h-ScN (P63/mmc); DFT-PBEsol; theoretical bandgap energy 0.33 eV [measured: ScN (Fm-3m): band gap = 0.9 eV]
TiSi2C3 (P6_3mc, No. 186); GW (G0W0 from PBE); theoretical bandgap energy 1.72 eV